DFT results

HSE06 hybrid DFT run on 4H-carborundum, magnesium replacing silicon complexed with magnesium replacing silicon (MgSi–MgSi), 4H polytype, charge -1, spin 3/2, on the hexagonal site of Si and the quasi-cubic site of Si, about C1 symmetry, nucleus: C with 3 Si at 1.82 to 1.84 Å and 1 Mg at 2.10 Å, 3.21 Å from the atom with the most spin finished: ¹³C hyperfine tensor eigenvalue with the smallest absolute value = 3.00 MHz, ¹³C hyperfine principal value A2 (intermediate in magnitude) = 4.02 MHz, largest-magnitude principal component of the carbon-13 HFC tensor = 20.9 MHz, core spin-polarisation contribution to the ¹³C Fermi contact term = -7.09 MHz